DFT results

| Compound | Space group | System | Method | Remark | Highest-frequency Γ mode without LO–TO splitting [cm^-1] |
|---|---|---|---|---|---|
| Cd₃HgSTe₃ | R3m, #160 | - | PET-OMAD-S (machine-learned potential) | without LO-TO splitting | 261 |
| SnGe₄ | R3m, #160 | at p = 1.5 GPa | DFT (r2SCAN) | without LO-TO splitting | 289 |
| BaSrCdMoO₆ | F4̄3m, #216 | - | PET-MAD-S 1.6 (machine-learned potential) | without LO-TO splitting | 835 |
| RbNaCd2P2 | P4mm | on the lattice of RbNaMg2P2 | DFT (r2SCAN) | without LO-TO splitting | 264 |
| CoRh2Ir | I-4m2 | - | DFT (PBEsol) | without LO-TO splitting | 244 |
| Ta₂Ti₂VN₅ | P6̄m2, #187 | - | DFT (PBEsol) | without LO-TO splitting | 646 |
| MgCdHg₂S₄ | P3m1, #156 | - | PET-OMAD-S+D3(BJ) (machine-learned potential) | without LO-TO splitting | 362 |
| IBr | P2₁/c, #14 | at p = 2 GPa | HSE06+D3(BJ) | doubtful: it relaxed to a cell whose proportions differ from the given one's by over 8%; without LO-TO splitting | 249 |